DFT results

Q: What does r²SCAN on PBEsol geometries give for rhodium atoms randomly occupying aluminum lattice sites in RhAl (space group Pm-3m) (Al-site fraction 24%, overall site fraction 11.8/100) (remark: a cell changed shape, which a film might not allow)?
A: The DOS at EF is 0.80 states/(eV atom).

Task: estimate the ωB97M-V//ωB97X-D3(BJ) result for the gas-phase dissociation RhClBr⁺ → RhCl⁺ + Br (remark: not checked against measurements; a ground state's spin is unsure).
Answer: ΔE_diss(0 K) 1.52 eV

Task: estimate the binary-encounter-Bethe (BEB) theory on Hartree-Fock orbitals with an ωB97M-V threshold result for gaseous GeCl3(OEt) (name: trichloro(ethoxy)germane) (remark: not checked against measurements).
Answer: k_ion (Maxwellian electrons, kBT = 2 eV) 1.9e-16 m³/s, k_ion (Maxwellian electrons, kBT = 3 eV) 2.1e-15 m³/s, k_ion (Maxwellian electrons, kBT = 5 eV) 1.8e-14 m³/s and k_ion (Maxwellian electrons, kBT = 10 eV) 1.1e-13 m³/s

Q: What does ωB97M-V with measured sublimation enthalpies give for the reaction Ir(C2H4)2Cp(g) + 23/2 H2(g) → Ir(s) + 9 CH4(g) (remark: this method missed its lab check)?
A: The enthalpy of reaction at 298 K is -9.79 eV.

Task: estimate the HSE06 hybrid DFT result for a Si vacancy near the interface of HfO2 on Si(001) (0.3 Å into the Si from interface 1, the upper (001) face of Si against HfO2, at a site bonded to 2 O + 2 Si) (remark: one site in one model).
Answer: total spin magnetic moment (q = -1) 1 μ_B, shortest O-Si distance across the vacancy in charge state -1 1.66 Å and Hirshfeld spin moment of the Si atom carrying the most spin, charge state -1 0.52 μ_B

Q: What does r²SCAN molecular dynamics give for the recoil ejection of O from the surface of bare MgO(100) surface (kick 25° from the outward normal at a random open azimuth to the O atom, which has 5 O-Mg bonds to the surface and is outermost, 1.41 nm² cell at 0 K) (remark: not checked against measurements; from the kinematics of one elastic head-on hit from behind, so not a sputtering threshold)?
A: The binary-collision lower limit on the He ion energy needed for the threshold recoil is 19.6 eV, the binary-collision lower limit on the Ne ion energy needed for the threshold recoil is 12.7 eV, the binary-collision lower limit on the Ar ion energy needed for the threshold recoil is 15.3 eV, the binary-collision lower limit on the Kr ion energy needed for the threshold recoil is 23.2 eV, the binary-collision lower limit on the Xe ion energy needed for the threshold recoil is 32.3 eV and the lowest primary electron energy able to impart the threshold recoil is 84.3 keV.

Task: estimate the rev-vdW-DF2//r²SCAN+rVV10 result for the reaction aniline → NHPh* + H* (by N-H scission, opening one of the surface's Si-N bonds) on OH/NH-covered β-Si3N4(0001), with 6.0 OH nm⁻² and 6.0 NH nm⁻² (cell footprint 1.50 nm²) (remark: not checked against measurements; the slab has a lower form).
Answer: reaction energy before product desorption, relative to the separated reactants 1.19 eV

Q: What does transition-state theory on RPBE//r²SCAN+rVV10 give for the reaction PH3(g) → PH2* + H* (dissociative adsorption; PH2 goes to the Si atom and H to the As atom) at the two atoms of one dimer (bare Si and bare As) on unpassivated, adsorbate-free Si(001) surface, 2×1 (cell cross-section 2.36 nm² parallel to the surface) (remark: r2SCAN+rVV10 missed its lab check on barriers; a higher saddle may lie on the way)?
A: The log rate (base 10, s⁻¹ per free site) with the gas at 1 Torr as the initial state, at 400 °C is -1.6, the log rate (base 10, s⁻¹ per free site) with the gas at 1 Torr as the initial state, at 600 °C is -0.6, the log rate (base 10, s⁻¹ per free site) with the gas at 1 Torr as the initial state, at 800 °C is 0.0 and the log rate (base 10, s⁻¹ per free site) with the gas at 1 Torr as the initial state, at 1000 °C is 0.5.

Task: estimate the HSE06//r²SCAN+rVV10 result for the removal of one surface atom as SiCl(g) on initially bare Si0.5Ge0.5(100), with buckled dimers (p(2×2)), after adsorbing 0.8 HCl per nm² (simulation cell with a 1.23 nm² cross-section parallel to the surface) (remark: not checked against measurements; an upper bound; one random arrangement of the alloy).
Answer: removal energy at the easiest site found, with any ligands taken from the surface 5.46 eV

Q: What does r2SCAN meta-GGA give for the C-C pair (C(Si)–C(i)) in 4H-SiC (4H polytype, charge -1, Cs symmetry, local vibrational mode: the highest of 2, shared by the defect's C and C)?
A: The ν_harm is 1331 cm-1 and the ω_harm (both defect ¹²C → ¹³C) is 1280 cm-1.

Task: estimate the harmonic transition-state theory on rev-vdW-DF2 result for the reaction HI* + F* → HF* + I* on Ru(0001) (remark: this method missed its lab check on barriers; a lower minimum lies just before the saddle).
Answer: log10 k_fwd (s⁻¹ per site, unit coverages) at 200 °C 13.0, log10 k_fwd (s⁻¹ per site, unit coverages) at 300 °C 13.1 and log10 k_fwd (s⁻¹ per site, unit coverages) at 400 °C 13.1

Task: estimate the r2SCAN meta-GGA result for LuRu (space group Pm-3m) (DFT-r2SCAN optimised crystal structure).
Answer: Fermi velocity averaged over the Fermi surface 7.69 ×10⁵ m/s

Task: estimate the r²SCAN+rVV10 result for (cyclopentadienyl)tris(dimethylamido)hafnium adsorbed on a full inhibitor layer of butyltrihydroxysilane (bound by Si(nBu)(OH)3 + OH* → SiC4H11O3* + H2O; 4.2 per nm²), less one molecule per cell, on OH-terminated amorphous HfO2 (6.7 OH nm⁻²) (cell footprint 1.19 nm²) (remark: one patch of a glass that a learned potential made; the reference layer relaxed to a lower form).
Answer: d(C_mol···H_inh), shortest 2.31 Å, elevation of the precursor's Hf above the highest non-hydrogen atom of the undisturbed layer 1.3 Å and adsorbate net charge from Bader analysis 0.02 e

Q: What does r²SCAN + spin-orbit coupling + Boltzmann transport with a constant relaxation time give for Mo5SiB2 (space group I4/mcm) (DFT-r2SCAN optimised crystal structure) (remark: the same calculation in r2SCAN missed its lab check on Hall coefficients for a constant mean free path)?
A: The low-field ordinary Hall constant at 295 K for a field applied along the a direction (positive if hole-like) is -1.31 ×10⁻¹⁰ m³/C, the 295 K low-field ordinary Hall coefficient (B along c, electrons negative, holes positive) is -3.12 ×10⁻¹⁰ m³/C and the direction-averaged initial slope dρ_H/dB of the ordinary Hall resistivity at 295 K (negative if electron-like) is -1.92 ×10⁻¹⁰ m³/C.

Q: What does DFT-LDA give for perovskite-type CaTiO3 ((001) film at -3% biaxial strain, space group Pm, pseudocubic axes a ≤ b, single domain at 0 K and fixed strain) (remark: the same calculation in r2SCAN+rVV10 missed its lab check; the cell is polar, so this may be a frozen ferroelectric's response; r2SCAN+rVV10 overestimates undoped CaTiO3's permittivity)?
A: The large-signal εr (E ⊥ film plane, ±1 MV/cm) is 59.7, the induced polarization along the film normal at E = 1 MV/cm (stiffer bias polarity) is 4.09 μC cm⁻² and the out-of-plane Wst at 1 MV/cm (stiffer field polarity) is 1.96 J/cm³.

Task: estimate the ωB97M-V//ωB97X-D3(BJ) result for WOCl4(OH2)⁺ → H2O⁺ + WOCl4 (gas phase) (remark: not checked against measurements).
Answer: ΔE_diss(0 K) 3.16 eV